formula & symmetry & case & method & largest spin moment on one atom [μB] \\
\hline
Li2CuMn3O8 & R-3m & - & RPBE & 2.720 \\
K2AgCrF6 & Fm-3m & - & r2SCAN & 2.880 \\
rhombohedral B₆CaNi₁₂ & R3̄m & - & PBE & 0.000 \\
orthorhombic CoCrF₇Tl₂ & Imma & - & r2SCAN & 2.880 \\
Li4Mn5Sn3O16 & Cm & - & r2SCAN & 4.430 \\
cubic Ni₃Zr & Pm3̄m & in the unit cell of TiNi₃ & LDA & 0.000 \\
LiNiRhF6 & P42nm & - & r2SCAN & 1.760 \\
trigonal BiBrMn₂ & P3m1 & in the unit cell of Mn₂BiCl & PBE & 3.887 \\